KGaI2 [Cm] by r2SCAN + spin-orbit coupling → r2SCAN gap with SOC 2.15 eV
Tl2TiCl5F [I4mm] by r2SCAN + spin-orbit coupling → r2SCAN gap with SOC 1.97 eV
C$_{21}$H$_{24}$O$_{8}$S$_{2}$ [No. 1] by r2SCAN + spin-orbit coupling → r2SCAN gap with SOC 4.01 eV
BaMoO$_{4}$ [No. 141] by r2SCAN + spin-orbit coupling → r2SCAN gap with SOC 4.36 eV; vs observed: BaMoO4 (scheelite, I41/a): optical gap = 4.3 eV (powder, solid-state synthesis at 900 C, crystallite size 154 nm, UV-Vis absorption)
PbLu$_{2}$Se$_{4}$ [No. 62] by r2SCAN + spin-orbit coupling → r2SCAN gap with SOC 1.63 eV
BaSr(CO$_{3}$)$_{2}$ [No. 15] by r2SCAN + spin-orbit coupling → r2SCAN gap with SOC 5.43 eV
NaPb$_{2}$InCl$_{6}$ [No. 146] by r2SCAN + spin-orbit coupling → r2SCAN gap with SOC 2.38 eV
K$_{2}$NaTlCl$_{6}$ [No. 14] by r2SCAN + spin-orbit coupling → r2SCAN gap with SOC 2.85 eV
C$_{14}$H$_{10}$ClNO$_{2}$ [No. 9] by r2SCAN + spin-orbit coupling → r2SCAN gap with SOC 3.02 eV
ZnS [No. 156] by r2SCAN + spin-orbit coupling → r2SCAN gap with SOC 2.69 eV; vs observed: ZnS (zinc blende, F-43m): band gap = 3.68 eV (direct, bulk)
K$_{3}$TlF$_{4}$ [No. 139] by r2SCAN + spin-orbit coupling → r2SCAN gap with SOC 3.91 eV
Sr$_{2}$ZrTiO$_{6}$ [No. 99] by r2SCAN + spin-orbit coupling → r2SCAN gap with SOC 2.35 eV
cubic perovskite CsMgF$_{3}$ by r2SCAN + spin-orbit coupling → r2SCAN gap with SOC 7.85 eV
InSbBr6 [C2] by r2SCAN + spin-orbit coupling → r2SCAN gap with SOC 2.31 eV
Rb3ScV2O8 [P-3m1] by r2SCAN + spin-orbit coupling → r2SCAN gap with SOC 3.53 eV
NaTlZn$_{2}$F$_{6}$ [No. 123] by r2SCAN + spin-orbit coupling → r2SCAN gap with SOC 4.37 eV
C5H5NCl2 [P21/m] by r2SCAN + spin-orbit coupling → r2SCAN gap with SOC 3.06 eV
Pb$_{3}$Zn$_{3}$PoO$_{6}$(PO$_{4}$)$_{2}$ [No. 150] by r2SCAN + spin-orbit coupling → r2SCAN gap with SOC 2.59 eV
NaAuSe$_{2}$ [No. 14] by r2SCAN + spin-orbit coupling → r2SCAN gap with SOC 1.10 eV
C$_{8}$H$_{16}$N$_{2}$O$_{4}$ [No. 4] by r2SCAN + spin-orbit coupling → r2SCAN gap with SOC 5.03 eV
C$_{12}$H$_{12}$N$_{4}$O$_{3}$ [No. 2] by r2SCAN + spin-orbit coupling → r2SCAN gap with SOC 2.08 eV
Ba$_{2}$AgGaS$_{4}$ [No. 14] by r2SCAN + spin-orbit coupling → r2SCAN gap with SOC 2.41 eV
CsRbCu$_{2}$Se$_{2}$ [No. 11] by r2SCAN + spin-orbit coupling → r2SCAN gap with SOC 1.75 eV
K$_{2}$CdGeSe$_{4}$ [No. 121] by r2SCAN + spin-orbit coupling → r2SCAN gap with SOC 1.98 eV
PbTe [No. 194] by r2SCAN + spin-orbit coupling → r2SCAN gap with SOC 0.00 eV; vs observed: PbTe (phase not stated): band gap = 0.31 eV (298 K, direct, at L point)
NaGeSe2 [P2/m] by r2SCAN + spin-orbit coupling → r2SCAN gap with SOC 0.58 eV
Rb$_{3}$CaPb$_{2}$F$_{9}$ [No. 164] by r2SCAN + spin-orbit coupling → r2SCAN gap with SOC 3.72 eV
Sn3Te2I2 [C2/m] by r2SCAN + spin-orbit coupling → r2SCAN gap with SOC 0.61 eV
HgPSeS2 [P-1] by r2SCAN + spin-orbit coupling → r2SCAN gap with SOC 1.78 eV
SrAg$_{2}$Se$_{2}$ [No. 139] by r2SCAN + spin-orbit coupling → r2SCAN gap with SOC 0.87 eV
RbICl2 [R-3m] by r2SCAN + spin-orbit coupling → r2SCAN gap with SOC 2.25 eV
CsNa$_{4}$Br$_{5}$ [No. 12] by r2SCAN + spin-orbit coupling → r2SCAN gap with SOC 4.55 eV